Within r²SCAN+rVV10, LiAl2(OH)6Cl (lithium aluminum layered double hydroxide chloride) (P6_3/mcm) is found to have a bulk-to-shear modulus ratio of 2.01, a longitudinal elastic wave velocity (v_l) of 6.49 km/s, a shear-wave speed c_s of 3.55 km/s, an average sound speed v_avg of 3.96 km/s, a T_D of 549 K and a lower limit of lattice thermal conductivity of 1.6 W/(m K).
Within r2SCAN, the Mg-Zr-Ru-Sn compound MgZrRuSn (F-43m) is found to have a bulk-to-shear modulus ratio of 2.74, a longitudinal elastic wave velocity (v_l) of 5.11 km/s, a shear-wave speed c_s of 2.53 km/s, an average sound speed v_avg of 2.84 km/s, a T_D of 324 K and a lower limit of lattice thermal conductivity of 0.83 W/(m K).
Within r2SCAN, ytterbium aluminum silicide (YbAl2Si2) (P-3m1) (remark: metallic, and in good metals electrons carry most of the heat) is found to have a bulk-to-shear modulus ratio of 1.49, a longitudinal elastic wave velocity (v_l) of 5.34 km/s, a shear-wave speed c_s of 3.18 km/s, an average sound speed v_avg of 3.52 km/s, a T_D of 385 K and a lower limit of lattice thermal conductivity of 0.88 W/(m K).
BeGeP2 (I-42d) was studied in r2SCAN, where its bulk-to-shear modulus ratio equals 1.28, its longitudinal elastic wave velocity (v_l) equals 7.38 km/s, its shear-wave speed c_s equals 4.56 km/s, its average sound speed v_avg equals 5.03 km/s, its T_D equals 577 K and its lower limit of lattice thermal conductivity equals 1.4 W/(m K).